Simulation summary

Compound	Space group	Theory	Remark	Result
MgMn2Rh2P4	P21/m	r²SCAN+rVV10	-	highest magnetic moment on any atom 3.35 Bohr magnetons; saturation magnetization 0.00 T; unsigned degree of spin polarisation at E_F 0.00 %; energy advantage of parallel spin alignment over the best alternative arrangement -47.5 meV per magnetic atom
NiBF6	P-1, #2	r²SCAN+U	the magnetic order is undecided	highest magnetic moment on any atom 1.72 Bohr magnetons; saturation magnetization 0.13 T; energy advantage of parallel spin alignment over the best alternative arrangement 0.0 meV per magnetic atom